First-principles data

Cu$_{Si}$ in Si (charge -2, spin 1/2, about Cs symmetry, nucleus: Cu with 4 Si at 2.27 to 2.31 Å, part of the defect, 2.31 Å from the atom with the most spin) was studied in DD-PBE0 on HSE06 geometries (remark: transition-metal guests' couplings missed their lab check; the orbital term is left out, and may be large), where its ⁶³Cu anisotropic hyperfine constant b (A∥ = a + 2b) equals 57.9 MHz.
Within HSE06, Cu$_{Si}$ in alpha-quartz O$_2$Si (P3$_2$21, No. 154) (charge -2, spin 1/2, about C2 symmetry, nucleus: Cu with 4 O at 1.87 to 1.93 Å, part of the defect and with the most spin) (remark: transition-metal guests' couplings missed their lab check; the orbital term is left out, and may be large) is found to have a ⁶³Cu anisotropic hyperfine constant b (A∥ = a + 2b) of -286 MHz.
Within r2SCAN on HSE06 geometries, Cu$_{Ti}$ in tetragonal O$_3$SrTi (charge -2, spin 1/2, about C1 symmetry, nucleus: Cu with 6 O at 1.98 to 2.11 Å, part of the defect and with the most spin) (remark: transition-metal guests' couplings missed their lab check; some of the distortion may be the host's own; the orbital term is left out, and may be large) is found to have a ⁶³Cu anisotropic hyperfine constant b (A∥ = a + 2b) of 268 MHz.
Within DD-PBE0 on HSE06 geometries, Cu$_{Ti}$ in anatase (O$_2$Ti) (charge +2, spin 5/2, about Cs symmetry, nucleus: Cu with 6 O at 1.93 to 2.01 Å, part of the defect and with the most spin) (remark: transition-metal guests' couplings missed their lab check; a lower, rearranged state exists; the orbital term is left out, and may be large) is found to have a ⁶³Cu anisotropic hyperfine constant b (A∥ = a + 2b) of -1.87 MHz.
Cu$_{C}$ in diamond (C) (charge -2, spin 1/2, about Cs symmetry, nucleus: Cu with 6 C at 1.78 to 2.49 Å, part of the defect and with the most spin) was studied in PBEsol on HSE06 geometries (remark: transition-metal guests' couplings missed their lab check; the orbital term is left out, and may be large), where its ⁶³Cu anisotropic hyperfine constant b (A∥ = a + 2b) equals 166 MHz.
Cu on Ge's site in rutile GeO2 (P42/mnm) (charge -1, spin 1, about D2h symmetry, nucleus: Cu with 6 O at 1.94 to 1.96 Å, part of the defect and with the most spin) was studied in r2SCAN on HSE06 geometries (remark: transition-metal guests' couplings missed their lab check; the orbital term is left out, and may be large), where its ⁶³Cu anisotropic hyperfine constant b (A∥ = a + 2b) equals -11.8 MHz.
Cu$_{Si}$ in 4H-CSi (4H polytype, charge +1, spin 1, on the hexagonal site of Si, about C1 symmetry, nucleus: Cu with 4 C at 2.00 to 2.02 Å, part of the defect, 2.01 Å from the atom with the most spin) was studied in DD-PBE0 on HSE06 geometries (remark: transition-metal guests' couplings missed their lab check; the orbital term is left out, and may be large), where its ⁶³Cu anisotropic hyperfine constant b (A∥ = a + 2b) equals -42.8 MHz.
Within DD-PBE0 on HSE06 geometries, a nearest-neighbor Cu$_{Zn}$–V$_{Zn}$ pair in OZn (charge -2, spin 1/2, about Cs symmetry, nucleus: Cu with 4 O at 1.82 to 2.08 Å, part of the defect and with the most spin) (remark: transition-metal guests' couplings missed their lab check; the orbital term is left out, and may be large) is found to have a ⁶³Cu anisotropic hyperfine constant b (A∥ = a + 2b) of 279 MHz.
Cu$_{Si}$ in sinoite (N$_2$OSi$_2$) (charge -1, spin 1, about C1 symmetry, nucleus: Cu with 1 O at 1.82 Å and 3 N at 1.87 to 1.91 Å, part of the defect and with the most spin) was studied in HSE06 (remark: transition-metal guests' couplings missed their lab check; the orbital term is left out, and may be large), where its ⁶³Cu anisotropic hyperfine constant b (A∥ = a + 2b) equals -37.1 MHz.
Within DD-PBE0 on HSE06 geometries, Cu$_{Zr}$ in baddeleyite (O$_2$Zr) (charge -2, spin 1/2, about C1 symmetry, nucleus: Cu with 4 O at 1.91 to 2.10 Å, part of the defect and with the most spin) (remark: transition-metal guests' couplings missed their lab check; the orbital term is left out, and may be large) is found to have a ⁶³Cu anisotropic hyperfine constant b (A∥ = a + 2b) of -279 MHz.
Within DD-PBE0 on HSE06 geometries, Cu on Hf's site in monoclinic HfO2 (P21/c) (charge -2, spin 1/2, about C1 symmetry, nucleus: Cu with 4 O at 1.91 to 2.11 Å, part of the defect and with the most spin) (remark: transition-metal guests' couplings missed their lab check; the orbital term is left out, and may be large) is found to have a ⁶³Cu anisotropic hyperfine constant b (A∥ = a + 2b) of -283 MHz.
Cu on Al's site in alpha-Al2O3 (R-3c) (charge -1, spin 1/2, about C1 symmetry, nucleus: Cu with 6 O at 1.92 to 2.16 Å, part of the defect and with the most spin) was studied in HSE06 (remark: transition-metal guests' couplings missed their lab check; the orbital term is left out, and may be large), where its ⁶³Cu anisotropic hyperfine constant b (A∥ = a + 2b) equals 303 MHz.